* LaTiSn3 (P63/mmc): r2SCAN unscreened Drude plasma frequency ħω_p 2.39 eV, energy of the lowest plasmon mode 13.83 eV, fraction of incident sunlight absorbed by an opaque specimen 44 %, VLT (10 nm film) 16 %, width of the hyperbolic region 0.00 eV, average interband contribution to Im(ε) in the 800–2500 nm range 32
* Rb$_2$CeSnS$_4$ (P2/m, #10): r2SCAN+rVV10 electron effective mass along the b axis 5.5 mₑ
* TaMoNi$_6$ (Pmm2, #25): r2SCAN EFG V$_{zz}$ (Ta) 7.81 ×10²¹ V/m², asymmetry parameter of the electric field gradient at Ta 0.07, magnitude of e²qQ/h at the Ta site 599 MHz, maximum tantalum nuclear quadrupole resonance (NQR) frequency 128 MHz, EFG V$_{zz}$ (Mo) -3.08 ×10²¹ V/m², asymmetry parameter of the electric field gradient at Mo 0.87
* Sr3Bi2 (R-3c): r2SCAN+rVV10 shortest Sr–Bi bond length 3.30 Å
* V$_2$Cr$_3$Ge (P6$_3$/mmc, #194): r2SCAN partial DOS of V 3d states at E$_F$ per eV and V atom 0.53, partial DOS of Cr 3d states at E$_F$ per eV and Cr atom 0.30, partial DOS of Ge 4s states at E$_F$ per eV and Ge atom 0.013, partial DOS of Ge 4p states at E$_F$ per eV and Ge atom 0.13
* La$_3$Ag$_2$Sn (Cmmm, #65): r2SCAN Re(ε) at 633 nm -2.6, absorptive part ε$_2$ of the complex permittivity for 633 nm light 16
* Ni$_7$SnP$_2$ (I4/mmm, #139): r2SCAN width of the hyperbolic region 0.00 eV, average interband contribution to Im(ε) in the 800–2500 nm range 39
* Y$_5$AsTe$_4$ (I4/mmm, #139): r2SCAN+rVV10 imaginary part of the interband dielectric function at 3 eV 4.6, imaginary part of the interband dielectric function at 5 eV 8.9